- Pb2HfNbO6 in I4/m: DFT (PBE) D(E) averaged from about 0.2 eV below to about 0.2 eV above E_F 0.413 states/eV per atom